## Nb2Zr2CN3 (P4mm)
PET-OMAD-S (machine-learned potential) results
remark: without LO-TO splitting
highest zone-center phonon frequency: 650 cm⁻¹

## AuBiIn (F-43m)
DFT (PBEsol) results
density of states within about 0.2 eV of the Fermi level: 0.602 states/eV per atom
mean Fermi velocity: 8.062 10⁵ m/s
elastic constant C11: 93.37 GPa
elastic constant C12: 63.28 GPa
elastic constant C44: -3.21 GPa

## CdRbAsF6 (P312)
DFT (PBEsol) results
remark: without LO-TO splitting
highest zone-center phonon frequency: 437 cm⁻¹

## CoPtF6 (R-3), -0.8% biaxial strain in the (10-10) plane
r2SCAN meta-GGA results
net magnetic moment: 0.38 μB per atom

## Mg3CdO4 (Pmmm), -0.75% uniaxial strain along [100]
vdW-DF3-opt1 results
calculated band gap: 1.86 eV

## HgMg3Te4 (P-43m), +3% strain applied along the [001] axis
PET-OMat-S (machine-learned potential) results
remark: without LO-TO splitting
highest zone-center phonon frequency: 259 cm⁻¹

## YSH (P63/mmc)
DFT (PBEsol) results
volume: 14.6 Å³ per atom

## Hg4SSe2Te (C2/m)
r2SCAN meta-GGA results
formation energy: -0.09 eV per atom

## Ga2ZnSTe2Se (P1), (100)-plane biaxial strain: -1.6%
HSE06 hybrid DFT results
calculated smallest direct gap: 1.900 eV

## SnAlTi4 (C2/m)
rev-vdW-DF2 results
volume: 17.3 Å³ per atom

## Mg3STe2 (P-3m1), +1% biaxial strain in the (10-10) plane
LDA+SOC results
calculated band gap: 0.00 eV

## SnSc2CaO6 (R3)
DFT (PBEsol) results
elastic constant C13: 100.1 GPa
elastic constant C33: 216.6 GPa
elastic constant C44: 71.12 GPa
Poisson's ratio (Hill average): 0.305
longitudinal speed of sound in a polycrystal: 7.370 km/s
transverse speed of sound in a polycrystal: 3.900 km/s

## Ga3Zn2Ca (P6/mmm)
r2SCAN meta-GGA results
density: 5.646 g/cm³
mean distance to the nearest neighbour: 2.719 Å
lattice constant a: 5.600 Å
lattice constant c: 4.115 Å
mean distance from the Zn site to its 6 nearest neighbours: 2.617 Å

## Pd3ScMg2 (P4/mmm)
TM results
density of states within about 0.2 eV of the Fermi level: 0.480 states/eV per atom

## Cu2LiNaS2 (Imm2)
TASK results
hole mass (harmonic mean over directions): 0.437 m_e

## YCuSTe (R-3m)
PET-OMAD-S (machine-learned potential) results
formation energy: -1.15 eV per atom

## Ta2BaO6 (P-31m)
r2SCAN meta-GGA results
hole mass (harmonic mean over directions): 1.109 m_e
shear modulus (Hill average): 39.71 GPa
Young's modulus (Hill average): 104.9 GPa
elastic constant C11: 227.5 GPa
elastic constant C12: 121.7 GPa

## GaInAu2Te4 (I-42m)
r2SCAN meta-GGA results
remark: without LO-TO splitting
highest zone-center phonon frequency: 201 cm⁻¹

## InSc2ZnN (P4/mmm), using the MgSc2InN cell parameters
N12 results
remark: without LO-TO splitting
highest zone-center phonon frequency: 382 cm⁻¹

## Al3V4 (I4/mmm)
DFT (PBEsol) results
resistivity at 300 K: 19.7 μΩ cm

## RbKZnSn (P21/m)
DFT (PBEsol) results
lowest optical phonon at the zone centre (negative if imaginary): 44.49 cm⁻¹

## CdZnAg2Au4 (I4/mmm)
HSE06 hybrid DFT results
remark: doubtful: the cell and its end members may not have kept one structure
energy of mixing from Au2AgZn and Au2AgCd in the P4/mmm structure: 16.88 meV/atom

## Bi2Pt2LaBa (P-3m1)
DFT (PBEsol) results
density of states within about 0.2 eV of the Fermi level: 0.590 states/eV per atom
shear modulus (Hill average): 17.38 GPa
Young's modulus (Hill average): 47.79 GPa
elastic constant C11: 114.2 GPa
elastic constant C12: 90.74 GPa
elastic constant C13: 45.91 GPa

## ZrGa2-type Al2Ti, (100)-plane biaxial strain: -2%
r2SCAN meta-GGA results
longest distance from Al to its first shell of neighbours: 2.843 Å
strain normal to the (100) plane: 1.258 %